Computed values

Q: What does r2SCAN meta-GGA give for Re on Zn's site in zinc-blende ZnSe (F-43m)?
A: The dNN(Re–Se) at q = +2 is 2.40 Å, the distance of the Re atom from the lattice site, charge +2 is 0.05 Å, the dNN(Re–Se) at q = +1 is 2.43 Å and the distance of the Re atom from the lattice site, charge +1 is 0.04 Å.

Q: What does RPBE//rev-vdW-DF2 give for surface decomposition of MoO₂* to MoO* + O* on the Si termination of Mo₅Si₃(110) (remark: this method puts whole depositions too far uphill)?
A: The surface reaction energy ΔE, each adsorbate in its own cell is -0.27 eV.